When AgAu [Pmma] (superlattice with 3/3 periodicity) is calculated with r²SCAN, the average distance between Au and its 12 nearest neighbours is 2.917 angstrom.